Computed values

| Crystal | Case | Theory | Remark | Result |
|---|---|---|---|---|
| the reaction HCOOH* → HCOO* + H* on Ru(0001) precovered with 5.9 O per nm² | 1.02 nm² cell | harmonic transition-state theory on RPBE//rev-vdW-DF2 | any barrier to entering the layer is left out | log10 of the reactive sticking coefficient at 300 °C, neglecting site blocking by the layer -5.8 |
| the reaction MoCp2Cl2* → MoCpCl2* + (Cp)* on Mo(110) precovered with 1.7 (Cp) per nm² | 1.75 nm² cell | harmonic transition-state theory on r2SCAN+rVV10//rev-vdW-DF2 | the same calculation in rev-vdW-DF2 missed its lab check on clean surfaces' barriers; the path may rise further; any barrier to entering the layer is left out; only an estimate, as no saddle converged; may be too fast, as any rise to the separated fragments isn't counted | log10 of the reactive sticking coefficient at 300 °C, neglecting site blocking by the layer 0.0 |
| the reaction TiI4* → TiI3* + I* on Al-terminated Al3Ti(110) precovered with 17.1 Al per nm² | 1.4 nm² cell | harmonic transition-state theory on optB88-vdW//rev-vdW-DF2 | the same calculation in rev-vdW-DF2 missed its lab check on clean surfaces' barriers; the saddle has no imaginary mode on a rigid slab; may be too fast, as any rise to the separated fragments isn't counted | log10 of the reactive sticking probability at 300 °C 0.0 |
| reaction Rh(EtCp)(chd)* → Rh(chd)* + (EtCp)* on Rh(111) precovered with 7.6 CO per nm² | 1.57 nm² cell, chd: 1,3-cyclohexadiene | harmonic transition-state theory on RPBE//rev-vdW-DF2 | a lower path may have been missed; any barrier to entering the layer is left out; DFT didn't follow the whole path; may be too fast, as any rise to the separated fragments isn't counted | log10 of the reactive sticking coefficient at 300 °C, neglecting site blocking by the layer -20.7 |
| the reaction Ni(CO)4* → Ni(CO)3* + CO* on Ni-terminated δ-Ni2Si(100) (axes b < a < c) precovered with 3.8 CO per nm² | 1.05 nm² cell | harmonic transition-state theory on rev-vdW-DF2 | this method missed its lab check on clean surfaces' barriers; the layer rearranges into a higher form than its reference, and a lower one may exist; only an estimate, as no saddle converged; may be too fast, as any rise to the separated fragments isn't counted | log10 of the reactive sticking coefficient at 300 °C, neglecting site blocking by the layer 0.0 |
| reaction Ir(EtCp)(chd)* → Ir(cyclo[CH2CHCHCHCHCH])(EtCp)* + H* on Ir(211) precovered with 7.7 CO per nm² | 1.82 nm² cell, chd: 1,3-cyclohexadiene | harmonic transition-state theory on r2SCAN+rVV10//rev-vdW-DF2 | the same calculation in rev-vdW-DF2 missed its lab check on clean surfaces' barriers; may be too fast, as any rise to the separated fragments isn't counted | log10 of the reactive sticking coefficient at 300 °C, neglecting site blocking by the layer 0.0 |
| surface reaction SiH3N(CH3)2* → N(CH3)2* + SiH3* over Si-terminated tetragonal MoSi2(112) pre-covered by 1.8 adsorbed C6H6 per square nanometre | in-plane cell area 1.65 nm² | harmonic transition-state theory on optB88-vdW//rev-vdW-DF2 | the same calculation in rev-vdW-DF2 missed its lab check on clean surfaces' barriers; the barrier may be too high, as the path starts above the reactants' lowest state; the surface itself rearranges; any barrier to entering the layer is left out; may be too fast, as any rise to the separated fragments isn't counted | log10 of the reactive sticking coefficient at 300 °C, neglecting site blocking by the layer -8.4 |
| reaction Sc(MeCp)3* → Sc(MeCp)2* + (MeCp)* on Al/Sc-terminated Al3Sc(111) precovered with 15.3 Al per nm² | in-plane cell area 2.03 nm² | harmonic transition-state theory on r2SCAN+rVV10//rev-vdW-DF2 | the same calculation in rev-vdW-DF2 missed its lab check on clean surfaces' barriers; the barrier may be too high, as the path starts above the reactants' lowest state; only an estimate, as no saddle converged; may be too fast, as any rise to the separated fragments isn't counted | log10 of the reactive sticking probability at 300 °C -4.2 |
| C54-TiSi2(111) surface step SiH2I2(a) → SiH2I(a) + I(a) (Si-terminated, 10.3 CH3/nm² preadsorbed) | in-plane cell area 1.36 nm² | harmonic transition-state theory on r2SCAN+rVV10//rev-vdW-DF2 | the same calculation in rev-vdW-DF2 missed its lab check on clean surfaces' barriers; the layer has a lower arrangement that the search missed; the surface itself rearranges; counts from the reactant's rearranged layer; may include a further rebuilding of the surface; the barrier may be too low, as DFT didn't follow the whole path | log10 of the reactive sticking coefficient at 300 °C, neglecting site blocking by the layer -14.5 |